Simulation summary

With DFT-PBEsol, we obtain for the (11-20) surface of magnesium lanthanum vanadium oxide MgLa2VO6 (R-3) (8.3 Å film) a total magnetic moment per atom of 0.1 Bohr magnetons per atom.

With optB88-vdW, we obtain for Lu substituting for Y in MgYCu (P-62m) (5.56% Lu) an average DOS within approximately ±0.4 eV of the Fermi level of 0.830 states/eV per atom.

With BEEF-vdW, we obtain for a Sn_Al center (next to 8 Al and 4 Zr) in Zr-Ti-Al compound ZrTi2Al5 (I4/mmm) (1 in 25) (remark: doubtful: it includes the strain energy of another functional's geometry) a substitutional energy of 0.8 eV.

With DFT-PBEsol, we obtain for the W-Mo-Al-Ga compound W2Mo4AlGa (Pmmm) a longitudinal acoustic velocity (polycrystalline average) of 6.071 km s⁻¹, an aggregate shear-wave velocity VS of 3.389 km s⁻¹ and a Debye temperature from elastic constants of 456.0 K.

With DFT-HSE06, we obtain for a neutral He_i center in tantalum bismuth oxide TaBi6O12 (R-3) (38-atom cell, from the pure elements) (remark: doubtful: it includes the strain energy of another functional's geometry) a formation energy of -0.4 eV.

Calculations on the (110) surface of W5As4 (I4/m) (6.8 Å film) with optPBE-vdW yield an E_vac − EF of 4.3 eV.

Calculations on the (11-20) surface of strontium copper antimonide SrCuSb (P6_3/mmc) (4.5 Å film) with PET-OMat-S (machine-learned potential) yield a surface energy σ of 0.7 J m-2.

With DFT-PBEsol, we obtain for the (100) surface of Ag-Ga-Al compound Ag2GaAl6 (C2/m) (4.2 Å film) a calculated energy band gap of 0.0 eV.

With MACE-MPA-0 (machine-learned potential), we obtain for full-Heusler HfPd2Sn a modulus of rigidity (Hill average) of 40.81 GPa, a Young's modulus (Voigt–Reuss–Hill average) of 112.0 GPa, a C11 of 175.6 GPa, a C12 of 131.6 GPa, a C44 of 61.66 GPa and a ν (Hill average) of 0.372.

With DFT-r2SCAN, we obtain for a neutral Cs vacancy (10-fold site) in Cs3GeF7 (P4/mbm) (44-atom cell) a cell spin magnetic moment of 1 μ_B and a largest local magnetic moment (spin contribution) of 0.295 μ_B.

Calculations on a sheet of ScBi2SbSe6 with HISS (remark: doubtful) yield a VBM depth below vacuum of 6.3 eV.

Calculations on a Fe_Sn center in scandium titanium tin nitride Sc2TiSnN (P4/mmm) (25% Fe) with DFT-PBEsol yield an average DOS within approximately ±0.4 eV of the Fermi level of 0.649 states/eV per atom.